Computed values

## low quartz (silica), defect pair of a Li interstitial and a Mg-on-Si substitution, total magnetic moment 2 μB for q = +1 and 1 μB for q = 0
DD-r2SCAN results
remark: the spin is unsure; such values missed their lab check
reorganization energy in charge state +1, from the optimized geometry of charge state 0: 1.51 eV
Huang–Rhys factor on the q = +1 potential energy surface, starting from the q = 0 structure: 29
effective harmonic phonon energy of the q = +1 potential energy curve in the +1/0 configuration coordinate diagram: 45 meV
reorganization energy in charge state 0, from the optimized geometry of charge state +1: 1.62 eV
Huang–Rhys factor on the q = 0 potential energy surface, starting from the q = +1 structure: 27
effective harmonic phonon energy of the q = 0 potential energy curve in the +1/0 configuration coordinate diagram: 53 meV

## monoclinic hafnium oxide, defect pair of a Li interstitial and an Al-on-Hf substitution, charge +1, spin 1/2, about C1 symmetry, nucleus: O with 1 Al at 1.90 Å, 1 Li at 2.08 Å and 2 Hf at 2.08 to 2.17 Å, 2.63 Å from the atom with the most spin
PBEsol on HSE06 geometries results
¹⁷O hyperfine coupling (A_xx + A_yy + A_zz)/3: -2.39 MHz
¹⁷O dipolar hyperfine coupling T (A∥ = a_iso + 2T): -4.36 MHz
¹⁷O quadrupole coupling constant: 1.18 MHz
site spin magnetisation (Voronoi-cell integration): 0.027 electrons